Simulation summary

We ran r2SCAN-L on InBi4Te7 (space group P-3m1) (remark: doubtful: it includes the strain energy of another functional's geometry) and found that its formation energy is -0.27 eV per atom. We ran r²SCAN on RbLi2BiCl6 (space group R-3) and found that its elastic Debye temperature is 174.1 K. We ran PBEsol on a (0001) surface slab of Mn1 Ni9 Pt2 (~12 Å thick ({111} of the parent cubic lattice), outermost Ni replaced by Pd) and found that its work function is 5.27 eV. When Al1 Au2 In1 Ti2 (space group #38) is calculated with PBEsol, the bulk modulus is 137 GPa. When As(Ge) in Al3 Ge2 Mg3 Pd1 (space group #189) (x_As = 8.33%) is calculated with PBEsol, the density of states within about 0.4 eV of the Fermi level is 0.225 states/eV per atom. When the (110) surface of Sr2MgZn (space group Fm-3m) (8.4 Å film) is calculated with HSE06 (remark: doubtful: it includes the strain energy of another functional's geometry), the surface energy is 0.51 J/m². We ran LDA on C(P) (site 4 of 5) in As1 Ga1 In5 P5 (space group #156) (on 1 of 20 sublattice sites) (remark: doubtful) and found that its net spin moment of the cell is 0.484 μB and its largest spin moment on one atom is 0.032 μB. We ran r²SCAN on a neutral Sc vacancy (site 1 of 2) in Sc2Te3 (space group P-1) (30-atom cell, Te-rich) and found that its formation energy is 1.13 eV.